r2SCAN+rVV10 run on antiparallel bilayer of HfS2 with its upper layer shifted 1/6 of the cell's long diagonal from AbC CbA stacking, under a vertical pressure of 2 GPa, sites lettered from the bottom, anions in capitals, AbC AcB is at 1/3 (remark: not checked against measurements) finished: energy (enthalpy) relative to AbC AcB stacking = 73.52 meV per unit cell, interlayer spacing between the facing atomic planes = 3.110 Å, electrostatic potential step (vacuum above minus below) = 12.2 mV
HSE06-D3(BJ) on r2SCAN+rVV10 geometries run on an antiparallel bilayer of ZrSe2 midway between AbC AcB and AbC BaC stacking, under a vertical pressure of 4 GPa, sites lettered from the bottom, anions in capitals (remark: not checked against measurements; sensitive to the layer spacing, which this method didn't relax) finished: energy (enthalpy) relative to AbC AcB stacking = 47.04 meV per unit cell